Calculated properties

the gas-phase reaction MoO2(acac)2 → MoO(acac)2 + O, acac: acetylacetonato; a collision-limit estimate on ωB97M(2)//PBE0-D3(BJ) (remark: not checked against measurements; a ground state's spin is unsure); upper-limit estimate of log10(k_∞ / s⁻¹) at T = 200 °C: -41.1; upper-limit estimate of log10(k_∞ / s⁻¹) at T = 300 °C: -31.0; upper-limit estimate of log10(k_∞ / s⁻¹) at T = 400 °C: -23.8
the gas-phase reaction SnMe3(OtBu) → SnMe3 + OtBu; a collision-limit estimate on ωB97M-V//PBE0-D3(BJ) (remark: not checked against measurements); upper-limit estimate of log10(k_∞ / s⁻¹) at T = 200 °C: -19.1; upper-limit estimate of log10(k_∞ / s⁻¹) at T = 300 °C: -12.4; upper-limit estimate of log10(k_∞ / s⁻¹) at T = 400 °C: -7.7
gas-phase reaction WOF4(AsH3) → WOF4 + AsH3; a collision-limit estimate on ωB97M-V//PBE0-D3(BJ) (remark: not checked against measurements; at the collision or kT/h limit); upper-limit estimate of log10(k_∞ / s⁻¹) at T = 400 °C: 13.1
gas-phase reaction TePhCl → TeCl + Ph; a collision-limit estimate on PBE0-D3(BJ) (remark: not checked against measurements; spin-orbit coupling is treated only roughly); upper-limit estimate of log10(k_∞ / s⁻¹) at T = 200 °C: -10.5; upper-limit estimate of log10(k_∞ / s⁻¹) at T = 300 °C: -5.5; upper-limit estimate of log10(k_∞ / s⁻¹) at T = 400 °C: -2.0
gas-phase reaction GeH3(hmds) → GeH3 + hmds, hmds: bis(trimethylsilyl)amido; a collision-limit estimate on PBE0-D3(BJ) (remark: not checked against measurements); upper-limit estimate of log10(k_∞ / s⁻¹) at T = 200 °C: -19.8; upper-limit estimate of log10(k_∞ / s⁻¹) at T = 300 °C: -12.9; upper-limit estimate of log10(k_∞ / s⁻¹) at T = 400 °C: -8.1
the gas-phase reaction La(SiH3)3 → La(SiH3)2 + SiH3; a collision-limit estimate on r2SCAN-D4//PBE0-D3(BJ) (remark: not checked against measurements); upper-limit estimate of log10(k_∞ / s⁻¹) at T = 200 °C: -6.1; upper-limit estimate of log10(k_∞ / s⁻¹) at T = 300 °C: -2.0; upper-limit estimate of log10(k_∞ / s⁻¹) at T = 400 °C: 0.8
gas-phase reaction Zr(MeCp)(OH)3 → Zr(MeCp)(OH)2 + OH; a collision-limit estimate on CCSD(T)//PBE0-D3(BJ) (remark: not checked against measurements); upper-limit estimate of log10(k_∞ / s⁻¹) at T = 200 °C: -36.0; upper-limit estimate of log10(k_∞ / s⁻¹) at T = 300 °C: -26.6; upper-limit estimate of log10(k_∞ / s⁻¹) at T = 400 °C: -20.1
gas-phase reaction CCl2 → CCl + Cl; a collision-limit estimate on ωB97M-V//PBE0-D3(BJ) (remark: not checked against measurements); upper-limit estimate of log10(k_∞ / s⁻¹) at T = 200 °C: -19.8; upper-limit estimate of log10(k_∞ / s⁻¹) at T = 300 °C: -13.5; upper-limit estimate of log10(k_∞ / s⁻¹) at T = 400 °C: -9.0
gas-phase reaction AlEt2Cl → AlEt2 + Cl; a collision-limit estimate on PBE0-D3(BJ) (remark: not checked against measurements); upper-limit estimate of log10(k_∞ / s⁻¹) at T = 200 °C: -38.4; upper-limit estimate of log10(k_∞ / s⁻¹) at T = 300 °C: -28.8; upper-limit estimate of log10(k_∞ / s⁻¹) at T = 400 °C: -22.0
gas-phase reaction Si(nPr)Cl3 → SiCl3 + nPr; a collision-limit estimate on ωB97M(2)//PBE0-D3(BJ) (remark: not checked against measurements); upper-limit estimate of log10(k_∞ / s⁻¹) at T = 200 °C: -22.9; upper-limit estimate of log10(k_∞ / s⁻¹) at T = 300 °C: -15.4; upper-limit estimate of log10(k_∞ / s⁻¹) at T = 400 °C: -10.1
the gas-phase reaction Sr(OEt)2 → Sr(OEt) + OEt; a collision-limit estimate on r2SCAN-D4//PBE0-D3(BJ) (remark: not checked against measurements); upper-limit estimate of log10(k_∞ / s⁻¹) at T = 200 °C: -21.5; upper-limit estimate of log10(k_∞ / s⁻¹) at T = 300 °C: -14.5; upper-limit estimate of log10(k_∞ / s⁻¹) at T = 400 °C: -9.6
gas-phase reaction [AlF3]2 → 2 AlF3; a collision-limit estimate on ωB97M(2)//PBE0-D3(BJ) (remark: not checked against measurements); upper-limit estimate of log10(k_∞ / s⁻¹) at T = 200 °C: -3.7; upper-limit estimate of log10(k_∞ / s⁻¹) at T = 300 °C: 0.1; upper-limit estimate of log10(k_∞ / s⁻¹) at T = 400 °C: 2.8
gas-phase reaction TiBr(OMe)3 → TiBr(OMe)2 + OMe; a collision-limit estimate on ωB97M-V//PBE0-D3(BJ) (remark: not checked against measurements; unsure, as CCSD(T) disagrees); upper-limit estimate of log10(k_∞ / s⁻¹) at T = 200 °C: -20.7; upper-limit estimate of log10(k_∞ / s⁻¹) at T = 300 °C: -13.5; upper-limit estimate of log10(k_∞ / s⁻¹) at T = 400 °C: -8.5
gas-phase reaction AsH2Br → AsH2 + Br; a collision-limit estimate on r2SCAN-D4//PBE0-D3(BJ) (remark: not checked against measurements); upper-limit estimate of log10(k_∞ / s⁻¹) at T = 200 °C: -12.1; upper-limit estimate of log10(k_∞ / s⁻¹) at T = 300 °C: -7.2; upper-limit estimate of log10(k_∞ / s⁻¹) at T = 400 °C: -3.8
the gas-phase reaction NbF4(OH) → NbF4 + OH; a collision-limit estimate on ωB97M(2)//PBE0-D3(BJ) (remark: not checked against measurements); upper-limit estimate of log10(k_∞ / s⁻¹) at T = 200 °C: -28.6; upper-limit estimate of log10(k_∞ / s⁻¹) at T = 300 °C: -20.5; upper-limit estimate of log10(k_∞ / s⁻¹) at T = 400 °C: -14.8
the gas-phase reaction GaCl2(NEt2) → GaCl2 + NEt2; a collision-limit estimate on CCSD(T)//PBE0-D3(BJ) (remark: not checked against measurements); upper-limit estimate of log10(k_∞ / s⁻¹) at T = 200 °C: -15.8; upper-limit estimate of log10(k_∞ / s⁻¹) at T = 300 °C: -9.6; upper-limit estimate of log10(k_∞ / s⁻¹) at T = 400 °C: -5.2
gas-phase reaction HfBr2 → HfBr + Br; a collision-limit estimate on CCSD(T)//PBE0-D3(BJ) (remark: not checked against measurements; spin-orbit coupling is treated only roughly); upper-limit estimate of log10(k_∞ / s⁻¹) at T = 200 °C: -34.1; upper-limit estimate of log10(k_∞ / s⁻¹) at T = 300 °C: -25.3; upper-limit estimate of log10(k_∞ / s⁻¹) at T = 400 °C: -19.1
gas-phase reaction TeH(vinyl) → TeH + vinyl; a collision-limit estimate on ωB97M-V//PBE0-D3(BJ) (remark: not checked against measurements; spin-orbit coupling is treated only roughly); upper-limit estimate of log10(k_∞ / s⁻¹) at T = 200 °C: -10.3; upper-limit estimate of log10(k_∞ / s⁻¹) at T = 300 °C: -5.5; upper-limit estimate of log10(k_∞ / s⁻¹) at T = 400 °C: -2.2
gas-phase reaction MoCl5(hmds) → MoCl5 + hmds, hmds: bis(trimethylsilyl)amido; a collision-limit estimate on PBE0-D3(BJ) (remark: not checked against measurements); upper-limit estimate of log10(k_∞ / s⁻¹) at T = 200 °C: 6.5; upper-limit estimate of log10(k_∞ / s⁻¹) at T = 300 °C: 9.1; upper-limit estimate of log10(k_∞ / s⁻¹) at T = 400 °C: 10.9
gas-phase reaction MoF5(NEt2) → MoF5 + NEt2; a collision-limit estimate on PBE0-D3(BJ) (remark: not checked against measurements); upper-limit estimate of log10(k_∞ / s⁻¹) at T = 200 °C: -0.7; upper-limit estimate of log10(k_∞ / s⁻¹) at T = 300 °C: 3.0; upper-limit estimate of log10(k_∞ / s⁻¹) at T = 400 °C: 5.5
gas-phase reaction WCl5 → WCl4 + Cl; a collision-limit estimate on PBE0-D3(BJ) (remark: not checked against measurements; spin-orbit coupling is treated only roughly); upper-limit estimate of log10(k_∞ / s⁻¹) at T = 200 °C: -12.7; upper-limit estimate of log10(k_∞ / s⁻¹) at T = 300 °C: -7.6; upper-limit estimate of log10(k_∞ / s⁻¹) at T = 400 °C: -4.0
the gas-phase reaction WF3(OH)3 → WF2(OH)3 + F; a collision-limit estimate on r2SCAN-D4//PBE0-D3(BJ) (remark: not checked against measurements); upper-limit estimate of log10(k_∞ / s⁻¹) at T = 200 °C: -36.0; upper-limit estimate of log10(k_∞ / s⁻¹) at T = 300 °C: -26.6; upper-limit estimate of log10(k_∞ / s⁻¹) at T = 400 °C: -20.1
gas-phase reaction GeCl2(NHMe2) → GeCl2 + HNMe2; a collision-limit estimate on ωB97M-V//PBE0-D3(BJ) (remark: not checked against measurements); upper-limit estimate of log10(k_∞ / s⁻¹) at T = 200 °C: 6.3; upper-limit estimate of log10(k_∞ / s⁻¹) at T = 300 °C: 8.4; upper-limit estimate of log10(k_∞ / s⁻¹) at T = 400 °C: 9.9
gas-phase reaction [CoCl2]2 → 2 CoCl2; a collision-limit estimate on ωB97M(2)//PBE0-D3(BJ) (remark: not checked against measurements; a ground state's spin is unsure); upper-limit estimate of log10(k_∞ / s⁻¹) at T = 200 °C: 3.3; upper-limit estimate of log10(k_∞ / s⁻¹) at T = 300 °C: 5.7; upper-limit estimate of log10(k_∞ / s⁻¹) at T = 400 °C: 7.5